vdW-DF-C09 gives BiCuO₂ in No. 71 (-2.25% biaxial strain in the (010) plane) (remark: doubtful) a m_h* (harmonic average over directions) of 1.356 m_0.
DFT-PBEsol predicts that Nb₂LiKO₆ in No. 160 (+1.6% biaxial strain in the (0001) plane) (remark: doubtful) has a m_h* (harmonic average over directions) of 2.111 m_0.
DFT-r2SCAN gives GaIn₃Cu₄O₈ in No. 10 (+3% uniaxial strain along [100]) (remark: doubtful) a m_h* (harmonic average over directions) of 2.794 m_0.
PBE+D3 gives an atomically thin sheet of GaS (gallium(II) sulfide) (remark: doubtful) a m_h* (harmonic average over directions) of 1.080 m_0.
WC gives an atomically thin sheet of CdSnSe₂ (+3% uniaxial strain along a shortest lattice vector) a m_h* (harmonic average over directions) of 0.677 m_0.
DFT-PBEsol gives Li2CdSnS4 in Pmn21 (+1.5% biaxial strain in the (010) plane) a m_h* (harmonic average over directions) of 0.652 m_0.
WC gives InAl2P3 in P3m1 (-3.6% biaxial strain in the (0001) plane) a m_h* (harmonic average over directions) of 0.307 m_0.
DFT-PBE gives SnSi₇C₈ in No. 6 (+2.25% shear strain between [010] and [001]) a m_h* (harmonic average over directions) of 0.672 m_0, a strain energy per atom of 2.407 meV atom⁻¹ and a shear stress σ_s of 3.071 GPa.
AM05 predicts that alpha-sodium disulfide has a m_h* (harmonic average over directions) of 1.043 m_0.
rev-vdW-DF2 predicts that W₄SSe₆Te in No. 8 has a m_h* (harmonic average over directions) of 0.988 m_0.
rev-vdW-DF2 predicts that Pb₃SeO₆ in No. 11 (remark: doubtful) has a m_h* (harmonic average over directions) of 3.051 m_0.
PBE+D3(BJ) gives Tl₂Ge₂Br₃I₃ in No. 8 a m_h* (harmonic average over directions) of 0.074 m_0.
DFT-PBE predicts that MoW₂O₉ in No. 65 (+2% biaxial strain in the (001) plane, other dimensions held) (remark: doubtful: the gap is so narrow that the bands may be inverted) has a m_h* (harmonic average over directions) of 1.961 m_0.
DFT-PBE predicts that ZnMgPI in No. 156 (remark: doubtful) has a m_h* (harmonic average over directions) of 0.521 m_0.
DFT-PBE predicts that an atomically thin sheet of Bi₃SbS₃Te₃ (remark: doubtful) has a m_h* (harmonic average over directions) of 0.351 m_0.
r2SCAN+D4 gives Cs2BaSi4 in Ima2 (remark: doubtful) a m_h* (harmonic average over directions) of 1.489 m_0.